Computed values

r²SCAN+rVV10 with HSE06 band edges gives Pmc21 ScAlN2(110) [wurtzite (10-10)] on P4/nmm CaHI(001) a valence band lineup (ScAlN₂ measured from CaHI) of 1.58 eV and a conduction band lineup (ScAlN₂ measured from CaHI) of 1.87 eV. r²SCAN+rVV10 with HSE06 band edges gives Fm-3m PbF2(110) on Fm-3m PbSe(110) a valence band lineup (PbF₂ measured from PbSe) of -2.92 eV. r²SCAN+rVV10 with HSE06 band edges gives tin diselenide (0001) [P-3m1] on lutetium niobate (010) [C2/c] a valence band lineup (SnSe₂ measured from LuNbO₄) of 1.93 eV and a conduction band lineup (SnSe₂ measured from LuNbO₄) of -2.00 eV. r²SCAN+rVV10 with HSE06 band edges gives Cm ScAl3N4(010) [wurtzite (11-20)] on P42/nmc ZrO2(100) a valence band lineup (ScAl₃N₄ measured from ZrO₂) of 1.69 eV and a conduction band lineup (ScAl₃N₄ measured from ZrO₂) of 1.03 eV. r²SCAN+rVV10 with HSE06 band edges predicts that Ba₂NF(10-14) [R-3m] on platinum diphosphide (100) [Pa-3] has a valence band lineup (Ba₂NF measured from PtP₂) of -1.07 eV and a conduction band lineup (Ba₂NF measured from PtP₂) of -0.98 eV. DFT-HSE06 predicts that I-42d CdGeAs2(110) on I-42d AgAlSe2(110), fit 3 (remark: this method missed its lab check) has a valence band lineup (CdGeAs₂ measured from AgAlSe₂) of 1.08 eV and a conduction band lineup (CdGeAs₂ measured from AgAlSe₂) of -0.78 eV. r²SCAN+rVV10 with HSE06 band edges predicts that rubidium pentasulfide (001) [P2₁2₁2₁] on yttrium orthosilicate (10-1) [C2/c] has a valence band lineup (Rb₂S₅ measured from Y₂SiO₅) of 2.24 eV and a conduction band lineup (Rb₂S₅ measured from Y₂SiO₅) of -1.56 eV. r²SCAN+rVV10 with HSE06 band edges predicts that ruthenium diantimonide (110) [Pnnm] on dysprosium oxide (110) [Ia-3] (remark: 4f levels left out) has a valence band lineup (RuSb₂ measured from Dy₂O₃) of 2.58 eV and a conduction band lineup (RuSb₂ measured from Dy₂O₃) of -2.39 eV. r²SCAN+rVV10 with HSE06 band edges predicts that F-43m GaP(110) on Ibam Ba2ZnBi2(011) has a valence band lineup (GaP measured from Ba₂ZnBi₂) of -1.60 eV and a conduction band lineup (GaP measured from Ba₂ZnBi₂) of 0.58 eV. r²SCAN+rVV10 with HSE06 band edges gives lead selenide (100) [Fm-3m] on scandium oxide (100) [Ia-3] a valence band lineup (PbSe measured from Sc₂O₃) of 3.01 eV. r²SCAN+rVV10 with HSE06 band edges gives copper vanadium selenide (110) [P-43m] on potassium niobate (010) [Amm2] a valence band lineup (Cu₃VSe₄ measured from KNbO₃) of 2.38 eV and a conduction band lineup (Cu₃VSe₄ measured from KNbO₃) of 0.78 eV. r²SCAN+rVV10 with HSE06 band edges gives silver(III) oxide (010) [Fdd2] on barium tungstate (101) [I4₁/a] a valence band lineup (Ag₂O₃ measured from BaWO₄) of 1.34 eV and a conduction band lineup (Ag₂O₃ measured from BaWO₄) of -3.18 eV.